Simulation summary

Formula  Case  Functional  Remark  Effective two-electron correlation energy (U_eff) [eV]
interstitial O in amorphous InGaZnO4 of low density (5.24 g/cm³)  at a site where it rests at charge 0 as a peroxide ion, with O bonded to Zn at 1.96 Å, Zn at 2.10 Å, In at 2.23 Å, and O bonded to Zn at 2.01 Å, In at 2.32 Å  HISS  a learned potential made the glass; not checked against measurements, and a related check on crystals missed; a single hole may be bound too weakly; one site in one model; a lower form exists  -0.65